Simulation summary

DFT-r2SCAN gives a Ta atom (bonded to 2 O at 1.91 to 2.06 Å and 4 N at 2.07 to 2.36 Å; 0.7 Å outside the electrode's outer plane) in a stack of TaN(001)/a-HfO2/TaN(001) MIM structure with 4.8 added oxygen atoms per nm² (remark: one small model of the interface; the stack has a lower, rebuilt form) a topological (Bader) charge of Ta in the ground state of 2.58 e.